Calculated properties

BaSr2Cu (R-3m, #166); r²SCAN; calculated energy gap 0.00 eV
ZrTi3O8 (Cm, #8); HSE; calculated energy gap 4.56 eV
Mo8Cr (I4/mmm, #139); vdW-DF-C09; calculated energy gap 0.00 eV
HgZnSe2, (100) thin film, ~11 Å slab cut parallel to {10-10} of the hexagonal parent structure, with S occupying the outermost Se sites; HSEsol; calculated energy gap 1.77 eV
Sc4RhAu2Ag (R-3m, #166), (11-20) surface, t_film = 9.4 Å; r²SCAN; calculated energy gap 0.00 eV
LuAuIn (P-62m, #189), (10-10) surface, t_film = 13.3 Å; HSE; calculated energy gap 0.00 eV
Zr4Se3Te5 (Pm, #6); MS0; calculated energy gap 0.00 eV
Y4AsTe3 (I4/mmm), (100) surface, 15.0 Å film; HSE; calculated energy gap 0.00 eV
Zr6MnBi2 (P-62m, #189); GGA-PBEsol; calculated energy gap 0.00 eV
Sc3PtGa2Al3 (P-62m, #189), (10-10) surface, t_film = 17.3 Å; HSE; calculated energy gap 0.00 eV
ScZr2Co (Pnma, #62), (110) surface, t_film = 7.6 Å; r2SCAN+rVV10; calculated energy gap 0.00 eV
CsGdTe4 (P4/nbm, #125), (100) surface, t_film = 10.2 Å; HSE; calculated energy gap 1.45 eV
Hf2Mn3Ge (P63/mmc, #194); HSE; calculated energy gap 0.00 eV
Ir3Rh (I4/mmm); BLYP; calculated energy gap 0.00 eV
ScPtGaAl, (110) film, about 12 Å thick (on the ordered crystal's own axes), with Ti for the outermost Sc; GGA-PBEsol; calculated energy gap 0.00 eV
CsRhSeS (R3m, #160); M05; calculated energy gap 2.73 eV